α-cristobalite SiO2(101) with 4.9 single silanols per nm², band of the O-H stretch of OH bonded to Si (one mode per cell) at the reacting site before the step O-SiMe3* + BCl3 → O-BCl2* + SiMe3Cl (earlier: SiMe3(NMe2) binds at O-H and loses NMe2 as HNMe2), 1.6 nm² cell
functional: r2SCAN+rVV10
remark: not checked against measurements
IR band intensity per simulation cell (electric field along the surface normal): 29 km/mol